Computed values

When RhEuSr3O6 (space group R-3c) is calculated with r²SCAN, the mass density is 6.42 g/cc, the signed distance to the hull of all other phases (positive above) is -50 meV atom⁻¹ and the E_coh per atom is 5.38 eV atom⁻¹. When ThOTe (thorium oxytelluride) (space group P4/nmm) is calculated with r²SCAN, the mass density is 8.52 g/cc and the E_coh per atom is 6.58 eV atom⁻¹. Experiment gives it a density of 9.72 g/cm³ (PbFCl type, X-ray density, X-ray diffraction). When Ba3P2 (barium phosphide) (space group R-3c) is calculated with r²SCAN+rVV10, the mass density is 3.86 g/cc, the signed distance to the hull of all other phases (positive above) is 69 meV atom⁻¹ and the E_coh per atom is 3.94 eV atom⁻¹. When PdIr2Rh2 (space group I4/mmm) is calculated with r²SCAN, the mass density is 16.35 g/cc, the signed distance to the hull of all other phases (positive above) is 42 meV atom⁻¹, the E_coh per atom is 5.83 eV atom⁻¹ and the density of states at the Fermi level is 1.29 per eV per atom. When Sr8PN3I4 (space group R-3m) is calculated with r²SCAN, the mass density is 4.58 g/cc, the signed distance to the hull of all other phases (positive above) is 41 meV atom⁻¹ and the E_coh per atom is 3.68 eV atom⁻¹. We ran r²SCAN+rVV10 on Pb2SeCl2 (space group P-3m1) and found that its mass density is 6.38 g/cc, its signed distance to the hull of all other phases (positive above) is 62 meV atom⁻¹ and its E_coh per atom is 3.39 eV atom⁻¹. When Ta3Na2Se6 (space group P-62m) is calculated with PBE, the mass density is 7.14 g/cc, the E_coh per atom is 4.79 eV atom⁻¹ and the density of states at the Fermi level is 0.34 per eV per atom. We ran r²SCAN+rVV10 on AuAgI2 (space group Ibam) and found that its mass density is 7.35 g/cc, its signed distance to the hull of all other phases (positive above) is -2 meV atom⁻¹ and its E_coh per atom is 2.63 eV atom⁻¹.